Compound; Case; Theory; Remark; Result
additional AlCl adsorbed on Al/Rh-terminated RhAl(110) precovered with 4.9 AlCl per square nanometre; supercell area of 1.01 nm²; optB88-vdW//rev-vdW-DF2; the same calculation in rev-vdW-DF2 missed its lab check on clean surfaces; "chemisorption or physisorption energy (negative if bound) -2.77 eV; adsorption energy difference from the bare surface (positive if weaker) 0.19 eV"
PH3 adsorbed on H-terminated Ge(111), with one H on each top Ge atom; 0.80 intact molecules per nm²; rev-vdW-DF2//r²SCAN+rVV10; not checked against measurements; E_slab+ads − E_slab − E_ads,free -0.13 eV
clean Si0.5Ge0.5(100)-p(2×2) with buckled dimers and adsorbed RuO4; 0.82 intact molecules per nm²; RPBE-D3//r²SCAN+rVV10; "the same calculation in r2SCAN+rVV10 missed its lab check; not fully relaxed; partly dissociated, with a bond stretched by over 18%; the gap nearly closes, so it's sensitive to the cell and method; one random arrangement of the alloy; at best metastable, as a reacted form is lower in r2SCAN+rVV10"; E_slab+ads − E_slab − E_ads,free -4.11 eV
adsorbed CH3CH2OH on Mo(110) with preadsorbed Cl at 8.9 atoms/nm²; supercell area of 1.12 nm²; RPBE//rev-vdW-DF2; the same calculation in rev-vdW-DF2 missed its lab check on clean surfaces; chemisorption or physisorption energy (negative if bound) 0.19 eV
CO adsorbed on F-terminated Si(111), with one F on each top Si atom; 0.87 intact molecules per nm²; r²SCAN+rVV10; "not checked against measurements; an idealized termination"; E_slab+ads − E_slab − E_ads,free -0.09 eV
CpH adsorbed on Al-terminated Ni2Al3(10-11); -; RPBE//rev-vdW-DF2; the same calculation in rev-vdW-DF2 missed its lab check; "chemisorption or physisorption energy (negative if bound) -1.03 eV; formation energy w.r.t. CH4(g) + H2(g) 5.47 eV"
SiH3Cl adsorption on CoSi(100) terminated by both Co and Si, bearing 1.9 preadsorbed ethylcyclopentadienyl ligands per nm²; supercell area of 1.56 nm²; r²SCAN+rVV10//rev-vdW-DF2; "the same calculation in rev-vdW-DF2 missed its lab check on clean surfaces; it may split as it lands; the slab's lower magnetic state isn't used"; chemisorption or physisorption energy (negative if bound) -1.80 eV
InMe3 adsorbed on β-Si3N4(10-10) with 4.5 NH2 and 4.5 NH per nm²; 0.76 intact molecules per nm²; ωB97M-V//r²SCAN+rVV10; not checked against measurements; E_slab+ads − E_slab − E_ads,free -1.31 eV
HBr on vicinal-silanol-terminated α-quartz SiO2(10-10) (7.6 silanols per nm²); 0.76 intact molecules per nm²; rev-vdW-DF2//r²SCAN+rVV10; the same calculation in r2SCAN+rVV10 missed its lab check; E_slab+ads − E_slab − E_ads,free -0.32 eV
NO on an isolated monolayer of WSe2; 0.66 intact molecules per nm²; RPBE-D3//r²SCAN+rVV10; not checked against measurements; E_slab+ads − E_slab − E_ads,free -0.14 eV
Mo(PF3)6 on Si-terminated tetragonal MoSi2(112) with 1.8 PF3 nm⁻² preadsorbed; supercell area of 1.65 nm²; r²SCAN+rVV10//rev-vdW-DF2; "the same calculation in rev-vdW-DF2 missed its lab check on clean surfaces; the layer rearranges into a lower form than its reference"; "chemisorption or physisorption energy (negative if bound) -0.82 eV; adsorption energy difference from the bare surface (positive if weaker) -0.18 eV"
MeOH adsorbed on bare Nb(110); coverage 0.81 per nm², intact; r²SCAN+rVV10; "this method missed its lab check; at best metastable, as a reacted form is lower in r2SCAN+rVV10"; E_slab+ads − E_slab − E_ads,free -1.05 eV
SiH(NMe2)3 adsorbed on fluorinated rutile TiO2(110), with 5.2 terminal F and 5.2 bridging F per nm²; coverage 0.87 per nm², intact; rev-vdW-DF2//r²SCAN+rVV10; "not checked against measurements; its spin isn't that in which it was relaxed; the gap nearly closes, so it's sensitive to the cell and method; depends on the slab's thickness; the surface is metastable, as it has a lower form; at best metastable, as a reacted form is lower in r2SCAN+rVV10"; E_slab+ads − E_slab − E_ads,free -1.12 eV
SiH3CH3/Si-terminated NbSi2(10-12) with an Cl precoverage of 9.1 nm⁻²; supercell area of 1.53 nm²; RPBE//rev-vdW-DF2; "the same calculation in rev-vdW-DF2 missed its lab check on clean surfaces; the surface itself rearranges; an adsorbed state may be short-lived; the layer has a lower arrangement that the search missed; the search may have missed a lower arrangement of the layer; may include a further rebuilding of the surface"; chemisorption or physisorption energy (negative if bound) 0.17 eV
octafluorocyclobutane adsorbed on hydroxylated bixbyite In2O3(111), with 3.4 bridging OH per nm²; 0.56 intact molecules per nm²; RPBE-D3//r²SCAN+rVV10; not checked against measurements; E_slab+ads − E_slab − E_ads,free -0.31 eV
SiH3(NMe2) adsorbed on InP(100)-(2×2), ending in P dimers with one H each; 0.72 intact molecules per nm²; r²SCAN+rVV10; not checked against measurements; E_slab+ads − E_slab − E_ads,free -0.51 eV
atomic I on acac-precovered Ru(0001) (2.5 acac/nm²); 1.59 nm² cell, acac: acetylacetonate; optB88-vdW//rev-vdW-DF2; the same calculation in rev-vdW-DF2 missed its lab check on clean surfaces; chemisorption or physisorption energy (negative if bound) -3.49 eV
aniline adsorbed on hydroxylated α-Al2O3(1-102), with 4.1 terminal OH and 4.1 bridging OH per nm²; coverage 0.82 per nm², intact; RPBE-D3//r²SCAN+rVV10; not checked against measurements; E_slab+ads − E_slab − E_ads,free -1.87 eV
Si2H6 adsorbed on Si-terminated TaSi2(10-12) precovered with 9.2 Cl per nm²; 1.53 nm² cell; RPBE//rev-vdW-DF2; "the same calculation in rev-vdW-DF2 missed its lab check on clean surfaces; the surface itself rearranges; the layer rearranges into a lower form than its reference; it may split as it lands; may include a further rebuilding of the surface; the layer is metastable"; chemisorption or physisorption energy (negative if bound) 0.18 eV
H2 on Al-terminated Al3Ti(110) with a preadsorbed CH3 density of 8.6 × 10¹⁴ cm⁻²; supercell area of 1.4 nm²; rev-vdW-DF2; "this method missed its lab check on clean surfaces; the layer has a lower arrangement that the search missed; the layer is metastable"; "chemisorption or physisorption energy (negative if bound) -0.06 eV; adsorption energy difference from the bare surface (positive if weaker) -0.01 eV"
AlH(CH3)2 adsorbed on Al-terminated RuAl(100) precovered with 11.2 CO per nm²; 1.07 nm² cell; optB88-vdW//rev-vdW-DF2; "the same calculation in rev-vdW-DF2 missed its lab check on clean surfaces; an adsorbed state may be short-lived"; chemisorption or physisorption energy (negative if bound) -0.43 eV
adsorbed AlHI2 on Al-terminated NiAl(100); -; optB88-vdW//rev-vdW-DF2; the same calculation in rev-vdW-DF2 missed its lab check; "chemisorption or physisorption energy (negative if bound) -2.97 eV; E_form (ref. Al(s), HI(g), H2(g)) -4.60 eV"
CH3CH(CH3)NH2 adsorbed on Al/Cu-terminated θ-CuAl2(101); -; r²SCAN+rVV10//rev-vdW-DF2; the same calculation in rev-vdW-DF2 missed its lab check; "chemisorption or physisorption energy (negative if bound) -1.36 eV; ΔE_form with CH4, NH3 and H2 gases as the energy reference 0.98 eV"
O2 on (211)-oriented rhodium with a preadsorbed MeCp density of 1.7 × 10¹⁴ cm⁻²; supercell area of 1.78 nm²; r²SCAN+rVV10//rev-vdW-DF2; "the same calculation in rev-vdW-DF2 missed its lab check on clean surfaces; the layer rearranges into a lower form than its reference; it may split as it lands; the slab's lower magnetic state isn't used"; chemisorption or physisorption energy (negative if bound) -2.32 eV